{"compound": "low quartz (SiO2)", "system": "Mg on the Si site adjacent to a Li interstitial, lowest-energy structure taken separately for each charge", "method": "r²SCAN", "remark": "not checked against measurements", "lowest principal value of the elastic dipole tensor for q = -1, E_F = E_VBM (positive = expansive) [eV]": 2.4, "P_2 (principal elastic dipole components ordered P_1 ≤ P_2 ≤ P_3, positive = expansive), q = -1, E_F = E_VBM [eV]": 2.6, "maximum principal elastic dipole, charge -1, E_F − E_VBM = 0 (positive for expansion) [eV]": 11.1}
{"compound": "reaction NiCp(NO)* → Ni(cyclo[CCHCHCHCH])(NO)* + H* on Ni-terminated δ-Ni2Si(100) (axes b < a < c) precovered with 3.8 Cl per nm²", "system": "surface cell area 1.05 nm²", "method": "RPBE//rev-vdW-DF2", "remark": "the layer rearranges into a higher form than its reference, and a lower one may exist; an adsorbate's ring lies on the surface, and has nearly left its metal; no saddle was found on the path", "E_a along the proposed path (from the adsorbed reactant) [eV]": 1.60}
{"compound": "nitridated SiO2 on Si0.75Ge0.25(110) strained to Si", "system": "O atom (bonded to 2 Si at 1.60 to 1.66 Å with an angle of 157°; 3.1 Å from the defect's centre; 0.7 Å into the amorphous SiO2 from the interface) at a Si dangling bond (backed by two Si and one Ge) (charge -1; 0.3 Å into the Si0.75Ge0.25 from the interface) in a stack", "method": "PBEsol ΔSCF on HSE06 geometries", "remark": "atoms' shifts narrowly missed their lab check; one small model of the interface", "O 1s binding energy shift relative to the average inside the defect-free amorphous SiO2 [eV]": -1.40, "oxygen 1s chemical shift excluding final-state screening, referred to the average photoemission line inside the amorphous SiO2 film without the defect [eV]": -0.41, "final-state shift ΔE_FS(O 1s) vs. the mean line inside a-SiO2 without the defect [eV]": -0.99}
{"compound": "amorphous Ga-Zn-O with Ga:Zn = 1:5", "system": "O atom (bonded to 4 Zn; 3.42 Å from the defect) at an O vacancy holding one H (charge -1; as H on metal; the missing O was bonded to 1 Ga and 3 Zn; nearest metals Ga at 1.7 Å, Zn at 1.8 Å, Zn at 2.3 Å, Zn at 2.6 Å and Zn at 3.1 Å)", "method": "HSE06 on r2SCAN geometries", "remark": "such values missed their lab check; a learned potential made the glass; it may ionize in a larger cell; metals trap two of the electrons, and in HSE06 such forms are almost never as stable as charge +1", "¹⁷O NMR quadrupolar coupling parameter C_Q [MHz]": -1.65}
{"compound": "rearranged clean β-Ga2O3(010) + 15.3 adsorbed HCl per nm²", "system": "1.37 nm² surface cell", "method": "r2SCAN+rVV10", "remark": "a rebuilt layer, which a real surface needn't reach", "initial mean Bader charge on lifted surface O with 3 bonds to added H [e]": -1.21}
{"compound": "intermediate of the gas-phase reaction Ru(cyclo[CHCHCHCHN])(EtCp) + Si(OH)3(Si(OH)3) → Ru(cyclo[CHCHCHCHN])(Si(OH)3) + Si(OH)3(cyclo[C(CH2CH3)CHCHCHCH])", "system": "singlet, whose only reacting bonds are the old Ru-C and the new Ru-Si; second reactant: a molecular model of an oxygen vacancy, which is an Si-Si bond; surface modeled: silica", "method": "ωB97X-D3(BJ)", "Ru-C bond length (bond that breaks during the reaction) [angstrom]": 2.19, "ruthenium-carbon bond order from Mayer analysis for the bond that the reaction breaks": 2.33, "Si···Si separation for the bond broken by the reaction [angstrom]": 2.96, "Mayer bond order of the Si-Si bond cleaved in the reaction": 0.10, "separation of the ruthenium and silicon atoms between which the reaction forms a bond [angstrom]": 2.34, "Ru–Si Mayer BO (bond made in the reaction)": 0.86}
{"compound": "HCHO on Rh(111) at an initial Cp coverage of 1.9 nm⁻²", "system": "surface cell area 1.57 nm²", "method": "optB88-vdW//rev-vdW-DF2", "remark": "the same calculation in rev-vdW-DF2 missed its lab check on clean surfaces", "E_ad (negative = bound) [eV]": -1.14}
{"compound": "subsurface interstitial H under the ferromagnetic Ni(111) surface", "system": "the most weakly bound atom of an adsorbed layer of 14.7 H atoms/nm² (7 per cell), with the others left on the surface, most stable site 2.15 to 4.3 Å deep", "method": "r2SCAN+rVV10 on rescaled rev-vdW-DF2 geometries", "remark": "the same calculation in rev-vdW-DF2 missed its lab check on pure metals", "energy relative to the H adatom [eV]": 0.73}
{"compound": "Si2CN4", "space_group": "Aea2, #41", "system": "Pt on the Si site", "method": "G0W0@r2SCAN + r2SCAN relaxation energies", "remark": "not converged with the cell's size; spin-orbit coupling matters here, and is left out; less sure for a partly filled d or f shell; a charge may not be stable; the carriers may be the host's own; the host's gap may be too narrow; a doubtful quasiparticle; not checked against measurements", "trap level E_t − E_v (2+/+) [eV]": 0.17}
{"compound": "fluorinated monoclinic ZrO2(-111), with 18.0 F per nm²", "system": "reaction Zr(CH3CN)* + CH3CN(g) → Zr(CH3CN)2* at a top Zr atom (originally bonded to 6 F; already out on the surface, 6.4 Å from its lattice site), in a rebuilt form of the surface, 1.33 nm² cell", "method": "ωB97M-V//r2SCAN+rVV10", "remark": "not checked against measurements; a state may be metastable; includes a rearrangement of the surface; the surface has many rebuilt forms, and lower ones may exist; the surface is metastable, as it has a lower form", "energy change on ligand uptake [eV]": -1.48}
{"compound": "Co", "space_group": "P63/mmc", "system": "cleavage on the (01-12) plane", "method": "GGA-PBEsol", "remark": "this method missed its lab check; leaves out plastic flow and lattice trapping", "Griffith K_Ic for the least tough crack-front direction [MPa m^0.5]": 1.41, "ideally brittle (Griffith) mode I toughness, maximised over crack front orientation [MPa m^0.5]": 1.48}
{"compound": "HfO2 + 12.5 at.% Al (cation basis), orthorhombic Pbca, antipolar, with 3.12% of O sites empty to balance the dopant charge", "system": "lattice-matched to the polar phase's (111) plane under -2% biaxial strain, own minimum-energy orientation, cation disorder from a single Hf28Al4O62 SQS", "method": "DFT-LDA", "remark": "not checked against measurements", "shortest edge length of the pseudo-cubic unit cell [angstrom]": 4.892, "second-longest pseudocubic lattice parameter [angstrom]": 4.941, "largest of the three pseudocubic cell lengths [angstrom]": 5.117}
{"compound": "aqueous cleavage of the Si-P bond of SiH2(OH)-PH2 (a cluster model of phosphorus-doped silicon) by acid hydrolysis with H3O⁺", "system": "3 additional explicit water molecules, 1 M etchant, direct pathway without adduct formation", "method": "LC-ωPBE-D3(BJ)/SMD//B3LYP-D4", "remark": "this method missed its lab check; no saddle was found, so a constrained structure stands in for it; probably too high, as the hydronium must stay beside the bond", "Gibbs energy of the second transition state relative to the separated reactants (Si-O forms, Si-P breaks and H transfer, 25 °C) [kJ/mol]": 56.3}
{"compound": "Bi_4/ML-MoSe2 (ML = monolayer)", "system": "before reaction with the surface", "method": "rev-vdW-DF2", "remark": "the same calculation in r2SCAN+rVV10 missed its lab check; the flat form isn't level", "E(heaped or upright) − E(flat-lying) [eV]": -1.61}
{"compound": "single Mo adatom on Ti(0001) with both in-plane lattice constants reduced by 3%", "method": "RPBE", "remark": "not checked against measurements; probably depends on the cell's size; functionals disagree on its spin; the clean slab's structure differs between functionals", "lowest hopping diffusion barrier [eV]": 0.158}
{"compound": "In-Ga-Zn oxide (amorphous, 1:3:6 metal atomic ratio)", "system": "Zn atom (bonded to 4 O; to 5 O without the defect; 2.31 Å from the defect) at an O vacancy holding one H (charge +1; as H on metal; the missing O was bonded to 1 Ga and 3 Zn; nearest metals Ga at 1.8 Å, Zn at 2.0 Å, Zn at 2.3 Å, Zn at 2.8 Å and Ga at 3.4 Å)", "method": "r²SCAN", "remark": "not checked against measurements; a learned potential made the glass; without the cell's charged background, about 0.2 eV higher per unit of positive charge; with the core hole its sign may differ", "initial-state ΔBE(Zn 1s) vs. the Zn mean in the defect-free film [eV]": 0.26, "Zn 1s binding energy shift without final-state effects, relative to the same atom in the absence of the defect [eV]": 0.65}